{"compound": "UHg2(11-20)", "space_group": "P6/mmm", "system": "slab thickness = 12.7 Å", "method": "hybrid DFT (HSE06)", "E_vac − E_F [eV]": 4.19}